Computed values

## Ag3AlZn3 (space group P63/m, No. 176)
DFT (r2SCAN) results
lattice constant a: 7.486 Å
lattice constant c: 4.477 Å

## MnCo2Al (space group Fm-3m)
mBEEF results
density of states within about 0.4 eV of the Fermi level: 0.686 states/eV per atom
spin polarisation near the Fermi level: 42.38 %
largest spin moment on one atom: 2.898 μB

## CoTi (space group Pnma, No. 62), (100) surface plane, 13.0 Å thick layer
HISS results
density of states within about 0.2 eV of the Fermi level: 0.469 states/eV per atom

## CNNb2 (space group P-6m2, No. 187), point defect V_{N}× (site 1 of 2), supercell size: 48 atoms
DFT (r2SCAN) results
mean outward shift of the defect site's first shell of neighbours: 0.031 Å
largest shift of a host atom: 0.035 Å

## InZnZr4 (space group C2/m, No. 12)
r²SCAN+SOC results
density of states within about 0.2 eV of the Fermi level: 0.817 states/eV per atom

## AuPd3Sb8 (space group R-3, No. 148), (0001) surface plane, 7.5 Å thick layer
optB88-vdW results
remark: doubtful: it includes the strain energy of another functional's geometry
surface energy: 1.00 J/m2

## CoNi4Cu3 (space group P2/m), neutral Ni vacancy (next to 4 Co, 2 Cu and 6 Ni), 32-atom cell
hybrid DFT (HSE06) results
density of states within about 0.4 eV of the Fermi level: 0.253 states/eV per atom
largest spin moment on one atom: 2.126 μB

## As2Te5 (space group C2/m, No. 12), point defect V_{As}×, supercell size: 35 atoms
r²SCAN+D3(BJ) results
density of states within about 0.4 eV of the Fermi level: 0.312 states/eV per atom

## NaBe4As3 (space group R-3m), neutral Na vacancy, 32-atom cell, from the pure elements
DFT (PBEsol) results
formation energy: 1.58 eV

## CMgScY2 (space group P4/mmm, No. 123), point defect Cd_{Sc}, 1 out of 6
hybrid DFT (HSE06) results
substitution energy: 1.11 eV

## PdPtSc2 (space group Fm-3m, No. 225), (110) surface plane, 9.2 Å thick layer
DFT (r2SCAN) results
theoretical band gap: 0.00 eV

## Ag2Ba5Sn (space group Fmmm, No. 69), point defect Pb_{Ag}, 1 out of 8
HSE12s results
density of states within about 0.4 eV of the Fermi level: 0.818 states/eV per atom

## Ag4Al3 (space group R-3m, No. 166)
DFT (r2SCAN) results
density of states within about 0.2 eV of the Fermi level: 0.241 states/eV per atom

## Ca2Ge3O8 (space group C2/m)
hybrid DFT (HSE06) results
theoretical band gap: 5.09 eV

## FeP (space group C2/m)
DFT (r2SCAN) results
elastic Debye temperature: 576.1 K

## CuInNbRh (space group F-43m, No. 216), (110) surface plane, 4.4 Å thick layer
vdW-DF3-opt2 results
remark: doubtful: it includes the strain energy of another functional's geometry
surface energy: 1.70 J/m2

## B2 CoFe, point defect Re_{Co}, 1 out of 16
DFT (r2SCAN) results
density of states within about 0.4 eV of the Fermi level: 0.475 states/eV per atom
spin polarisation near the Fermi level: -37.49 %
net spin moment of the cell: 74.83 μB
largest spin moment on one atom: 3.120 μB

## Co6Fe3Ni4Pd2 (space group Cm, No. 8)
DFT (PBEsol) results
formation energy: 0.06 eV/atom

## Ga3HfZn3 (space group R-3m, No. 166)
DFT (PBEsol) results
formation energy: -0.19 eV/atom

## YHBrI (space group P63mc), sheet, 4 layers
r²SCAN+D3(BJ) results
remark: doubtful
ionization potential: 5.74 eV

## ordered Cd0.25Hg0.75S0.25Se0.75 (space group Amm2, No. 38)
SCAN+rVV10 results
theoretical band gap: 0.00 eV

## zinc blende CdSe, point defect Pt_{Cd}, 1 out of 16
DFT (LDA) results
remark: doubtful: it includes the strain energy of another functional's geometry
substitution energy: 2.43 eV

## ScHf2N3 (space group P-3m1), (11-20) surface, 9.5 Å film
DFT (PBEsol) results
density of states within about 0.2 eV of the Fermi level: 0.464 states/eV per atom

## Mg2Rh2Si (space group P4/mbm)
MACE-MPA-0 (machine-learned potential) results
shear modulus (Hill average): 38.27 GPa
Young's modulus (Hill average): 102.9 GPa
elastic constant C11: 166.0 GPa
elastic constant C12: 131.5 GPa
elastic constant C13: 67.67 GPa
elastic constant C33: 148.2 GPa

## Li2SiSe2S (space group Cmc21)
DFT (PBEsol) results
bulk modulus: 34 GPa

## Ag2Zn7 (space group P-31m)
DFT (PBEsol) results
density of states within about 0.4 eV of the Fermi level: 0.291 states/eV per atom

## MoReSn2W2 (space group Cmcm, No. 63)
hybrid DFT (HSE06) results
theoretical band gap: 0.00 eV

## ordered Ba0.25Ca0.75Se (space group P4/mmm, No. 123), (110) surface plane, 9.2 Å thick layer
hybrid DFT (HSE06) results
electron affinity: 1.92 eV

## Heusler AlMnRh2, (110) surface plane, 8.4 Å thick layer
HISS results
density of states within about 0.2 eV of the Fermi level: 0.187 states/eV per atom
spin polarisation near the Fermi level: -45.09 %
largest spin moment on one atom: 4.466 μB

## ordered GaP0.2As0.6Sb0.2 (space group Imm2, No. 44), (010) surface plane, 8.1 Å thick layer
SCAN+rVV10 results
remark: doubtful: it includes the strain energy of another functional's geometry
surface energy: 0.78 J/m2

## cubic perovskite SrFeO3 (space group Pm-3m), Rh substituting for Fe, 25% Rh
OFR2 results
density of states within about 0.4 eV of the Fermi level: 0.355 states/eV per atom
spin polarisation near the Fermi level: 5.49 %
net spin moment of the cell: 11.44 μB
largest spin moment on one atom: 2.775 μB

## L12 Ir3Ta (space group Pm-3m, No. 221), (311) surface plane, 4.7 Å thick layer
MS-PBEl results
remark: doubtful: it includes the strain energy of another functional's geometry
surface energy: 3.41 J/m2